Calculated properties

At the r2SCAN+rVV10//rev-vdW-DF2 level, cyclo[CH(SiH₂)CHCHCHCH]* → cyclo[CH(SiH)CHCHCHCH]* + H* on Si-terminated IrSi(011) (b < a < c) (remark: the same calculation in rev-vdW-DF2 missed its lab check) shows a forward barrier E_a,fwd, referenced to the adsorbed reactant of 0.22 eV.

According to PBEsol ΔSCF on r2SCAN+rVV10 geometries, a Hf atom (in Cl3Hf; bonded to 3 Cl, and to 2 N of the surface) of the adsorbed product of the step N-H* + HfCl4 → N-HfCl3* + HCl on silicon (100) surface (2×1) whose dimers each carry one hydrogen atom and one NH₂ group, with all the groups on the same side of the row (adsorbate coverage of 0.85 per nm²) (remark: its lab check passed, but had no case like this; its calibration, in a metal, may not carry over; the product may have lower forms; less sure, as electrons probably drifted into a level that the hole pulls down; less sure for a transition metal in a compound) has a BE(Hf 4f7/2) relative to E_vac of the surface prior to adsorption (single-line experimental calibration) of 20.38 eV.

According to DFT (r2SCAN), a near-interface Si_C defect in SiO₂/4H-SiC(11-20) (on the 4H-SiC side, 2.0 Å from interface 2, site with 4 Si nearest neighbors) (remark: one site in one model; the same calculation in HSE06 missed its lab check) has a defect effective U parameter centered on charge state 0 of 2.55 eV and a defect effective U parameter centered on charge state -1 of 0.35 eV.

At the HSE06 ΔSCF level, an O atom (bonded to 1 Si at 1.57 Å and 1 Zr at 2.01 Å with an angle of 125°; 0.2 Å into the amorphous Hf0.5Zr0.5O2 from the SiO2/Hf0.5Zr0.5O2 interface nearest the channel's upper face) in a stack of Hf₀.₅Zr₀.₅O₂/SiO₂/(001) Si heterostructure (remark: atoms' shifts narrowly missed their lab check; one small model of the interface; includes this model's interface dipole) shows an O 1s binding energy minus its mean inside the amorphous SiO₂ on the top side of the channel of -1.64 eV.

At the PBEsol + Landauer transport level, substitutional S on Al sites at the θ-CuAl₂ (101)[010] symmetric tilt boundary (1.08 at/nm² of solute) (remark: the same calculation in r2SCAN missed its lab check on pure metals' clean boundaries; a lower structure of the clean boundary exists; may not be converged) shows a ΔRA relative to the clean boundary of 0.065 fΩ m², a resistance–area product (RA) of 0.702 fΩ m², a mean reflection coefficient for electrons of 41.5 % and a specific Landauer conductance (per unit area) of 0.5915 ×10¹⁵ S/m².

At the PBEsol on r2SCAN geometries level, an extra Ru atom in amorphous Ta2N (relaxed from the largest voids, mean over sites) (remark: not checked against measurements; a learned potential made the glass; the glass settled further at some sites) shows an E_sol (ref. bulk Ru) of 0.05 eV.

At the RPBE + a Boltzmann size-effect model level, CaCu5-type Cu₅Y (P6/mmm) (Fuchs–Sondheimer p = 0, no grain-boundary scattering, averaged over orientations) (remark: not checked against measurements; its bulk resistivity comes from a calculation that missed its lab check) shows a resistivity of a 5 nm wide square wire at 295 K of 34.7 μΩ-cm, a resistivity of a 10 nm wide square wire at 295 K of 22.7 μΩ-cm, a resistivity of a 20 nm wide square wire at 295 K of 16.7 μΩ-cm and a resistivity of a 50 nm wide square wire at 295 K of 13.2 μΩ-cm.

According to r2SCAN+rVV10, the reaction RuO3(OH)* + H2 → RuHO2(OH)2* on TiN(111), with a full layer of O in the places of the next N, and H on one O in three, carrying the product of O-H* + RuO4 → O* and (RuO4·H)* (0.93 nm² cell) (remark: the reference surface relaxed to a lower form) has a H–O separation at the saddle point for the bond that forms of 1.46 Å, a Ru–H separation at the saddle point for the bond that forms of 1.71 Å, a H-H distance at the transition state, for a bond that the reaction breaks of 0.97 Å and a minimum possible magnitude of the transition state's imaginary frequency of 921 cm-1.

At the HSE06 on r2SCAN+rVV10 geometries level, yttrium replacing hafnium paired with a vacancy of oxygen at the 180-degree domain wall on (110) in polar orthorhombic (Pca21) HfO₂ (with the tetragonal pattern reversed and the polar layers in register, charge +1, defect at (0, 0, 0) and (0.25, -0.25, 0.25) of the non-polar parent's cell, 3-fold O site, one defect per 73 Å² of wall, wall moving with oxygen crossing the cation plane) (remark: not checked against measurements; depends on the cell's width) shows a clean-wall barrier for an equal wall area of 0.308 eV.

According to r2SCAN+rVV10, the reaction O-H* + SiPh(OMe)3 → O-Si(OMe)3* + C6H6 (first ligand exchange) on SiO₂(101) surface (α-cristobalite) bearing 4.9 OH/nm² as single silanols (surface supercell of 1.63 nm²) has a d(Si-O) of the new bond, product of 1.61 Å.

According to DD-PBE0, nitrogen incorporated in place of oxygen in an amorphous In-Zn-O network (In-to-Zn ratio of 1 to 5) (site: O, original coordination: 4 Zn (1.94, 1.96, 1.96, 2.03 Å)) (remark: a learned potential made the glass; not checked against measurements, and a related check on crystals missed; one site in one model) has a transition level ε(+1/−1) measured down from the CBM of 1.12 eV and a transition level ε(+1/−1) measured from the VBM of 1.78 eV.

According to r2SCAN+rVV10, a polar tetragonal (P4mm) PbTiO₃(001) slab between the (001) faces of two short-circuited platinum electrodes (17 cation planes thick, ending in PbO, fcc Pt strained to fit the film, single domain, with Ba in place of all the outermost cations at its top interface, polarized away from the top interface, planes counted from the interface that the polarization points away from) (remark: not checked against measurements; an interface reacted) has an out-of-plane polar cation–anion displacement in cation layer 1 of 0.75 Å, an out-of-plane polar cation–anion displacement in cation layer 2 of 0.39 Å, an out-of-plane polar cation–anion displacement in cation layer 3 of 0.39 Å, an out-of-plane polar cation–anion displacement in cation layer 4 of 0.32 Å, an out-of-plane polar cation–anion displacement in cation layer 5 of 0.42 Å and an out-of-plane polar cation–anion displacement in cation layer 6 of 0.32 Å.

According to r2SCAN+rVV10, aluminum-doped Hf₀.₅Zr₀.₅O₂, monoclinic P21/c polymorph, 6.25% cation-site substitution, 1.56% of O sites vacant as compensation (on a (111) polar-phase template at -2% epitaxial strain, in its own energetically favored orientation, one Hf₁₅Zr₁₅Al₂O₆₃ quasirandom configuration) (remark: the monoclinic phase is strongly distorted) has an Al effective coordination number of 4.9, a mean bond distance of Al to its bonded neighbours of 1.891 Å, a Hf effective coordination number of 6.3, a mean bond distance of Hf to its bonded neighbours of 2.108 Å, a Zr effective coordination number of 6.2 and a mean bond distance of Zr to its bonded neighbours of 2.115 Å.

According to DFT (r2SCAN), a Zn atom (bonded to 4 O; 3.50 Å from the defect) at an O vacancy (charge +2; the missing O was bonded to 3 In and 1 Zn; nearest metals In at 2.1 Å, In at 2.2 Å, Zn at 2.4 Å, In at 2.8 Å and Zn at 3.5 Å) in amorphous InGaZnO_x (In/Ga/Zn molar ratio 1/1/2) (remark: not checked against measurements; a learned potential made the glass; includes a lasting rearrangement of the glass; without the cell's charged background, about 0.2 eV higher per unit of positive charge; with the core hole its sign may differ) has an initial-state Zn 1s binding energy relative to the average for zinc in the defect-free film of 0.53 eV and a change in the atom's initial-state Zn 1s binding energy on introducing the defect of -0.27 eV.

At the DFT (PBEsol) level, the band of the rock of CH3 bonded to N (the highest in wavenumber of 3 such; 3 modes per cell) at the reacting site after the step N-H* + Hf(NMe2)4 → N-Hf(NMe2)3* + HNMe2 on (0001)-oriented β-Si₃N₄ with 6.0 NH₂ and 6.0 NH surface species per nm² (simulation cell of 1.5 nm²) (remark: such values missed their lab check in r2SCAN+rVV10; the product may have lower forms) shows a harmonic band position averaged over modes with intensities as weights of 1211 cm-1.

According to r2SCAN+rVV10, the reaction Bi (adatom) + As (top layer) → Bi (top layer) + As (adatom) (an adatom's exchange into the top layer) on clean AlAs(110) surface (surface supercell of 1.36 nm²) has a lower bound on the imaginary mode frequency at the first-order saddle point of 57 cm-1.

According to r2SCAN+rVV10, the vacancy left by removing a top Cu atom (originally bonded to 3 Cl) and 1 Cl on CuCl (110) (cell area 1.60 nm²) (remark: not checked against measurements; the whole slab distorted, so it may not be the real surface) has a change in energy once the other metal atoms can change sites of -0.25 eV.

According to DFT (PBEsol), wurtzite AlN with Zn on 8.33% of the cation sites and O on 8.33% of the anion sites (stress-free, one quasi-random Al44Zn4N44O4 cell) has a static dielectric constant in the c-plane, strain-clamped of 8.44 and a κ_33 (static, fixed strain) of 9.94.

According to transition-state theory on rev-vdW-DF2//r2SCAN+rVV10, the reaction O-H* + Zr(NMe2)4 → O-Zr(NMe2)3* + HNMe2 (Zr(NMe2)4 = tetrakis(dimethylamido)zirconium) at a full inhibitor layer of bis(dimethylamino)dimethylsilane (bound by SiMe2(NMe2)2 + H* → SiC4H12N* + C2H7N; 2.3 per nm²) on hydroxylated (-111) surface of monoclinic ZrO₂, with 4.5 bridging OH groups per nm² (at a gas pressure of 10 Pa, in a 1.33 nm² simulation cell) (remark: not checked against measurements; from a constrained structure, not a true saddle; the final products' energy is unknown; the reference layer relaxed to a lower form; with estimated vibrations) has a log10(net TOF / s⁻¹) at 150 °C, without competing reactions of -66.2, a log10(net TOF / s⁻¹) at 250 °C, without competing reactions of -55.1 and a log10(net TOF / s⁻¹) at 350 °C, without competing reactions of -47.6.

At the harmonic transition-state theory on r2SCAN+rVV10//rev-vdW-DF2 level, the reaction Ta(N(CH3)2)2* + H* → Ta(N(CH3)2)* + HN(CH3)2* on N-terminated ε-TaN(10-11) (remark: the same calculation in rev-vdW-DF2 missed its lab check on barriers; the saddle is only one stage's, and another may be higher; DFT didn't follow the whole path) shows a lg(k_f/s⁻¹) at 200 °C, site-normalised, unit coverages of -10.9, a lg(k_f/s⁻¹) at 300 °C, site-normalised, unit coverages of -6.8, a lg(k_f/s⁻¹) at 400 °C, site-normalised, unit coverages of -3.9 and a log10 of the backward rate constant in site⁻¹ s⁻¹ at 300 °C and unit coverages of 3.2.

According to ωB97X-D3(BJ), the gas-phase reaction Hf(N(CH3)2)4 + cyclo[CH2SiH2CH2SiH2] → Hf(CH2SiH2CH2SiH2N(CH3)2)(N(CH3)2)3 (second reactant: a molecular model of a carbosilane ring of two Si; surface modeled: a low-k organosilicate) (remark: another of the model's groups binds in the highest saddle, which may lie too low) has a Δ‡S at 298 K and 1 bar (singlet PES, referenced to separated reactants) of -232.9 J/(mol K) and a ZPE correction to the singlet barrier height measured from the isolated reactants of 15.2 kJ mol⁻¹.

According to binary-encounter-Bethe (BEB) theory on Hartree-Fock orbitals with an ωB97M-V threshold, gaseous La(OH) (name: hydroxolanthanum) (remark: not checked against measurements; its ionization threshold is unsure; Hartree-Fock's electronic state may differ from DFT's) has an electron-impact total ionization cross section (TICS) at 8 eV of 3.45 Å², an electron-impact total ionization cross section (TICS) at 10 eV of 5.24 Å², an electron-impact total ionization cross section (TICS) at 12 eV of 6.42 Å², an electron-impact total ionization cross section (TICS) at 15 eV of 7.60 Å², an electron-impact total ionization cross section (TICS) at 20 eV of 8.84 Å² and an electron-impact total ionization cross section (TICS) at 30 eV of 9.70 Å².

At the HSE06 on r2SCAN geometries level, ZnO (P63mc) with Lu on 6.25% of the Zn sites (2.6×10²¹ cm⁻³) (periodic array of neutral dopants, at the undoped r2SCAN lattice, no spin-orbit coupling) (remark: this method missed its lab check) shows a Fermi level relative to the valence band maximum of 4.093 eV, a doping-induced increase in optical bandgap of 1.818 eV, an electron optical effective mass of 0.532 m0 and an unscreened plasma energy ħω_p of 2.62 eV.

At the DFT (r2SCAN) level, an O atom (bonded to 2 In and 2 Ga; 2.75 Å from the defect) at interstitial H (charge -1; as H on metal; nearest metals Ga at 1.5 Å, Ga at 2.2 Å, Ga at 2.8 Å, Ga at 3.1 Å and Ga at 3.7 Å) in a-InGaO (In:Ga = 1:2) (remark: such values missed their lab check; a learned potential made the glass; usually not the lowest form at this charge; includes a lasting rearrangement of the glass) shows a ¹⁷O quadrupole coupling constant (C_Q) of 2.87 MHz and a η (EFG) of 0.80.